* Zn3(AsO4)2·4H2O (space group P-1, no. 2): r2SCAN density of states effective mass for electrons 0.43 m0, CB effective density of states at 300 K 7.1e+18 cm^-3, spacing of the two lowest CBs 2.34 eV, effective mass of a hole (m*h) 6.2 m0, hole density-of-states effective mass 11 m0, effective DOS Nv (T = 300 K) 9.4e+20 cm^-3
* K3WOS3Cl (space group Pca21): r2SCAN+rVV10 energy above the ground-state hull 0.0 meV atom⁻¹, atomization energy per atom 4.38 eV/atom, density 3.16 g/cm^3, formation energy E_f calculated with spin–orbit coupling (SOC) -1.650 eV/atom
* Tb2Cu2In (space group P4/mbm, no. 127): r2SCAN shortest Cu–Cu bond length 2.53 Å, shortest Tb–Cu distance 2.88 Å, shortest Cu–In distance 3.00 Å
* TiNb2AlB8 (space group P6/mmm, no. 191): r2SCAN unscreened Drude plasma energy 5.18 eV, lowest of the three principal unscreened plasma energies 4.86 eV, plasmonic FOM (−Re ε/Im ε) at 633 nm 0.07, absorptance averaged over the solar spectrum in the opaque limit 41 %, fraction of daylight transmitted by a 10-nm-thick film 23 %, hyperbolic window width 0.00 eV